Calculated properties

## Ta2W2O11 (R-3m, No. 166)
PBE+D3(BJ) results
elastic stiffness constant C44: 17.43 GPa
highest Γ-point phonon frequency of the simulation cell: 1043 cm^-1
ν_VRH: 0.287

## ordered Ga0.4Al0.6As0.8Sb0.2 (R3m, No. 160)
MACE-MPA-0 (machine-learned potential) results
elastic stiffness constant C44: 27.04 GPa

## NbMoN2 (P-6m2, No. 187)
PET-OMat-S (machine-learned potential) results
elastic stiffness constant C44: 174.7 GPa

## MgGeN2 (P3m1, No. 156)
PET-OMat-S (machine-learned potential) results
elastic stiffness constant C44: 57.31 GPa
ν_VRH: 0.262
longitudinal wave velocity of the polycrystalline aggregate: 7.232 km s⁻¹
transverse elastic wave velocity in the polycrystal: 4.107 km s⁻¹
Debye temperature derived from elastic moduli: 588.3 K

## ScAlO3 (R3c, No. 161)
rigid-ion Morse (force field) results
elastic stiffness constant C44: 95.62 GPa
ν_VRH: 0.285
longitudinal wave velocity of the polycrystalline aggregate: 9.434 km s⁻¹
transverse elastic wave velocity in the polycrystal: 5.174 km s⁻¹
Debye temperature derived from elastic moduli: 796.0 K
observed: ScAlO3 (Pnma): longitudinal speed of sound 9.25 km/s (polycrystal, bulk density 4.15 g/cm3), transverse speed of sound 4.86 km/s (polycrystal, bulk density 4.15 g/cm3)

## W4Se5Te3 (P3m1)
MACE-MPA-0+D3(BJ) (machine-learned potential) results
elastic stiffness constant C44: 14.54 GPa

## NbV2MoO6 (R3)
PET-OMat-S (machine-learned potential) results
remark: doubtful: it relaxed to a cell whose proportions differ from the given one's by over 8%
elastic stiffness constant C44: 106.8 GPa
highest Γ-point phonon frequency of the simulation cell: 670.2 cm^-1
mixing enthalpy with respect to R3 V3MoO6 and R3 Nb3MoO6: -58.83 meV per atom
ν_VRH: 0.298
longitudinal wave velocity of the polycrystalline aggregate: 6.859 km s⁻¹
transverse elastic wave velocity in the polycrystal: 3.682 km s⁻¹

## HfWN2 (P-6m2, No. 187)
PET-OMat-S (machine-learned potential) results
elastic stiffness constant C44: 171.5 GPa
ν_VRH: 0.243
longitudinal wave velocity of the polycrystalline aggregate: 6.171 km s⁻¹
transverse elastic wave velocity in the polycrystal: 3.595 km s⁻¹
Debye temperature derived from elastic moduli: 533.6 K